Formula, Symmetry, System, Theory, Result, observed
monoclinic MgHf4MoN6, C2/m, -, r²SCAN, density 11.42 g/cm³; energy relative to competing phases 25 meV atom⁻¹; Fermi-level density of states 0.11 per eV per atom, -
orthorhombic ZnAl2P2S, Cmc2_1, -, HSEsol, formation enthalpy -0.8 eV per atom, -
orthorhombic Nd2CuInS5(101) surface, Pnma, alternate slab termination, r²SCAN, surface formation energy 0.7 J/m², -
monoclinic CsCa4Ta4VO16, P2_1/c, -, HSE, calculated Eg (direct) 1.44 eV, -
Zr2Nb3AlGeSi2, P41, -, r²SCAN, formation enthalpy -0.8 eV per atom, -
tetragonal Co2W4O11Te2, I4/mmm, -, r²SCAN, modulus of rigidity 69 GPa; modulus of elasticity in tension 175 GPa, -
rhombohedral MgTcSi62, R3m, -, r²SCAN, density 2.42 g/cm³; energy relative to competing phases 86 meV atom⁻¹; atomisation energy per atom 4.59 eV per atom, -
tetragonal Li3In3SiTe4Se4, P-4, -, "derived from HSE06, and from the study of doping limits (r2SCAN+rVV10, against HSE06's band edges)", energy span from the hole-doping limit to the electron-doping limit 0.68 eV, -
triclinic Na3LiCd4Al4P8(100) surface, P1, -, r²SCAN, surface formation energy 0.6 J/m², -
rhombohedral Mg3SiSe, R-3m, -, r2SCAN+rVV10, bulk modulus 47 GPa, -
orthorhombic Sr3ONF(010) surface, Imm2, -, r²SCAN, semilocal EA 0.42 eV; ionization potential (semilocal DFT) 2.27 eV, -
hexagonal BaAg2, P6/mmm, -, LDA, formation enthalpy -0.2 eV per atom, -
trigonal GaTaW8Se3S15, P-3m1, -, HSE, calculated bandgap energy 1.8 eV, -
trigonal TeS, P3_121, -, HSE, calculated bandgap energy 1.2 eV, -
monoclinic Ba2PdPt(001) surface, P2_1/m, -, r²SCAN, electron work function 2.0 eV, -
trigonal HgMo2Te4, P-3m1, -, G0W0@r2SCAN (with r2SCAN's spin-orbit coupling added), calculated minimum direct band gap (G0W0+SOC) 1.25 eV; calculated energy of the minimum direct gap above Eg in G₀W₀ with SO coupling 0.05 eV, -
hexagonal Fe9GaGe2, P6_3/mmc, -, r²SCAN, magnetization M 1.9 μB/atom, -
AcCdAsSe, Pmmn, (001) surface, r2SCAN+rVV10, VBM depth below vacuum 4.8 eV, -
LiCuO2, C2/m, (10-1) surface, r²SCAN, VBM depth below vacuum 6.2 eV, -
orthorhombic Mn3Co3Ga2, Pmmm, -, r²SCAN, bulk modulus 103 GPa, -
TeO2, P21/c, -, r²SCAN, bulk modulus 29 GPa, TeO2 (P41212): bulk modulus = 46 GPa
Cs2SnTe3, C2/m, (11-1) surface, r²SCAN, surface formation energy 0.1 J/m², -
orthorhombic Rb2HgCd2Te4, I222, -, r2SCAN+rVV10, bulk modulus 20 GPa, -
V3GaSi5, P3121, (20-21) surface, r²SCAN, electron work function 4.5 eV, -